{"compound": "clean RuAl(110) surface", "system": "surface Ru atom (bonded to 6 Al and 4 Ru, and to Ti of the adsorbate; 0.2 Å below the adsorbate-free surface's top heavy atom) beside intact adsorbed TiCl4, θ = 1.00 nm⁻²", "method": "r²SCAN+rVV10", "remark": "partly dissociated, with a bond stretched by over 18%; at best metastable, as a reacted form is lower", "smallest bonded Ru–Al distance [Å]": 2.54, "d_max(Ru–Al) [Å]": 2.63, "shortest Ru–Ru bond length [Å]": 2.82, "longest Ru–Ru bond length [Å]": 2.94, "bond length between surface Ru and adsorbate Ti [Å]": 2.11}